overlayer of HfO2 on (001)-oriented InAs terminated by indium atoms, O atom (bonded to 1 Si at 1.68 Å and 2 Hf at 2.15 to 2.40 Å; bonded to the added Si; 1.3 Å into the amorphous HfO2 from the interface) at an In dangling bond (backed by two As and one O) with Si in place of the In (charge +1; spin moment 1 μB; 0.1 Å into the InAs from the interface) in a stack; PBEsol ΔSCF on HSE06 geometries (remark: atoms' shifts narrowly missed their lab check; one small model of the interface); initial-state contribution to the O 1s core-level shift relative to the mean line position inside defect-free amorphous HfO2 0.85 eV; total minus initial-state O 1s BE shift, both measured from the mean line inside the amorphous HfO2 with the defect absent -0.27 eV
silanol-terminated SiO2 (α-cristobalite, (101) face) with 4.9 single ≡Si–OH sites per nm², O atom (in C4FeO4; bonded to C; O-C 1.14 Å; one of 2 alike) of the adsorbed product of the step Fe(CO)5 → Fe(CO)4* + CO, surface concentration Γ = 0.61 nm⁻²; r2SCAN ΔSCF on r2SCAN+rVV10 geometries (remark: its lab check passed, but had no case like this; the product may have lower forms); initial-state contribution to the O 1s core-level shift relative to the substrate peak 1.75 eV